DFT results

With r²SCAN, we obtain for a (10-11)-oriented surface of ScAuAl4Ge2 in R-3m (terminated by Al over Ge) a vacuum work function of 4.64 eV.
With r²SCAN, we obtain for a (100)-oriented surface of inverse perovskite Ti3InC (terminated by TiIn over Ti2C) a vacuum work function of 4.00 eV.
With r²SCAN, we obtain for a (011)-oriented surface of Zr5Pd9P7 in Amm2 (terminated by P over Pd) a vacuum work function of 4.02 eV.
Calculations on a (10-10)-oriented surface of V5Ge3 in P63/mcm (terminated by Ge over V) with r²SCAN yield a vacuum work function of 4.83 eV.
Calculations on a (101)-oriented surface of Ta3Pd2 in I4/mmm (terminated by Pd over Ta and Ta) with r²SCAN yield a vacuum work function of 4.23 eV.
Calculations on the (100) surface of Ni3PdSi4 in P21/m (ending in Si over Ni2Pd (out of Ni2Pd2) and Si) with r²SCAN yield a vacuum work function of 4.69 eV.
With r²SCAN, we obtain for a (101)-oriented surface of Er2Mg2Ru in I4/mmm (terminated by a half layer of Ru over Mg) a vacuum work function of 3.51 eV.
Calculations on a (001)-oriented surface of Y4PdPt3 in Pm (terminated by Y over Pt, Pt, Y and Y) with r²SCAN yield a vacuum work function of 2.46 eV.
With r²SCAN, we obtain for a (10-11)-oriented surface of C14 Laves phase MgZn2 (terminated by 2 Zn over Zn) a vacuum work function of 4.42 eV.
With r²SCAN, we obtain for the (010) surface of PuOsB4 in Cmmm (ending in Pu over 2 B) a vacuum work function of 2.83 eV.
With r²SCAN, we obtain for a (010)-oriented surface of TaNbB in Cmcm (terminated by Nb over B) a vacuum work function of 3.91 eV.
With r²SCAN, we obtain for the (001) surface of Y4MgZn3 in Pmmm (ending in Y over Zn) a vacuum work function of 3.39 eV.
With r²SCAN, we obtain for the (100) surface of Mn4CoAl5 in P4/mmm (ending in 5 Al over Mn4Co) a vacuum work function of 3.76 eV.
Calculations on a (110)-oriented surface of LaPd in Cmcm (terminated by Pd over La) with r²SCAN yield a vacuum work function of 3.58 eV.
With r2SCAN+rVV10, we obtain for a (10-1)-oriented surface of Y4AsTe2Se in P2/m (terminated by Y over TeSe) a vacuum work function of 2.70 eV.
Calculations on a (100)-oriented surface of BiMoO4 in Cmcm (terminated by BiMoO4 over BiMoO4) with r²SCAN yield a vacuum work function of 3.91 eV.